DFT results

crystal & space group & theory & electronic DOS at the Fermi energy [per eV per atom] \\
\hline
CuHfSi & I4/mmm, #139 & r2SCAN meta-GGA & 0.28 \\
Pb2Mg3Ba & C2/m, #12 & r2SCAN meta-GGA & 0.29 \\
CuScSi & P21/m, #11 & r2SCAN meta-GGA & 0.13 \\
Hf4PTe5 & C2/m & r2SCAN+rVV10 & 0.27 \\
ZnCoHf2 & P4/mmm, #123 & r2SCAN meta-GGA & 0.76 \\
Pt5Sc & P-62m, #189 & r2SCAN meta-GGA & 0.89 \\
Ga2ZnPt2NiZr3 & Amm2, #38 & r2SCAN meta-GGA & 0.38 \\
Al2Au8V & Cm, #8 & r2SCAN meta-GGA & 0.34 \\
Mn2Rh5GeB2 & P4/mbm & r2SCAN meta-GGA & 0.19 \\
Cu4BaGe2 & Cmmm, #65 & r2SCAN meta-GGA & 0.40 \\
Rh3S8 & P21/c, #14 & r2SCAN meta-GGA & 0.36 \\
SnGa2Au8 & C2/m, #12 & r2SCAN meta-GGA & 0.30 \\
UAsSe & P4/nmm, #129 & r2SCAN meta-GGA & 0.54 \\
Zn3Au6Cu & P21/m, #11 & r2SCAN meta-GGA & 0.25 \\
Co2Ni5Rh5 & C2/m & r2SCAN meta-GGA & 0.91 \\
Bi2Ca4Sb & I-42d, #122 & r2SCAN+rVV10 & 0.68 \\
Pd2Y6O & P21/c, #14 & r2SCAN meta-GGA & 0.84 \\
Rh6ZrY5 & Immm, #71 & r2SCAN meta-GGA & 0.53 \\
InCa6Si2 & Immm, #71 & r2SCAN meta-GGA & 0.48 \\
IrCaSr3 & C2/c, #15 & r2SCAN+rVV10 & 0.55 \\
PaPuP2 & R-3m & r2SCAN meta-GGA & 0.68 \\
CaCu3Al5 & Cmcm & r2SCAN meta-GGA & 0.30 \\
Cr4NiCuSe8 & F-43m, #216 & r2SCAN meta-GGA & 0.36 \\
IrHf6Se2 & P-62m, #189 & r2SCAN meta-GGA & 0.48 \\
Pd3Au4Zn & C2/m & r2SCAN meta-GGA & 0.36 \\
Hf2NbAg & P4/mmm & r2SCAN meta-GGA & 0.90 \\
Co5HoP3 & Pnma, #62 & r2SCAN meta-GGA & 0.22 \\
Au2CuLa8 & C2/m, #12 & r2SCAN meta-GGA & 0.90 \\
Cu4Ag3 & C2/m & r2SCAN meta-GGA & 0.27 \\
ZnRhNiZr & I-4m2, #119 & r2SCAN meta-GGA & 0.34 \\
Ru2WSc & P4/mmm, #123 & r2SCAN meta-GGA & 0.73 \\
Ni6V & R-3m, #166 & r2SCAN meta-GGA & 0.92 \\